DFT results

At the HSEsol level, ZrCdCu₂Te₄ (P4̄2m, #111) shows a computed band gap of 2.12 eV.

According to r2SCAN+U, Sr2Fe2O5 (I4/mmm) has a largest atomic moment of 3.61 μB, a magnetisation of 0.00 T and a lead of parallel spins over the best other order of -218.3 meV per magnetic atom. In experiments on Sr2Fe2O5 (Pnma), the ordered moment is 4.5 μB (for Fe, 77 K).

According to r2SCAN meta-GGA, Zr₅Ge₄ (P6₃/mcm, #193) has a density of 7.22 g/cm³, a cohesive energy of 5.77 eV/atom and a states at Fermi level of 0.42 per eV per atom.

At the r2SCAN meta-GGA level, Co₂Fe₃W₄Si₃ (Amm2, #38) shows a volume of 12.2 Å³/atom.

At the r2SCAN+rVV10 level, Bi₂Rb₃Br₉ (P1, #1) shows a density of 4.61 g/cm³ and a cohesive energy of 2.83 eV/atom. When Bi2Rb3Br9 (phase not stated) is measured, the density is 4.51 g/cm³ (single crystal).

According to HSE06 hybrid DFT, Lu3SeSF5 (R3m) has a computed least direct gap of 3.33 eV.

According to r2SCAN meta-GGA, L21 VCo₂Si has a volume of 11.2 Å³/atom.

At the r2SCAN meta-GGA level, Cd₃Ca₂Sr₄ (I4/mcm, #140) shows a net magnetic moment of 0.00 μB/atom.

At the r2SCAN meta-GGA level, LiScSi (P-62m) shows a net magnetic moment of 0.00 μB/atom.

At the HSE06 hybrid DFT level, Ti₂BiNaO₆ (R3, #146) shows a net magnetic moment of 0.00 μB/atom.

At the r2SCAN+rVV10 level, VF₃ (R3̄c, #167) shows a computed least direct gap of 0.57 eV.

According to r2SCAN meta-GGA, YHf2Os3 (P4/mmm) has a volume of 17.9 Å³/atom.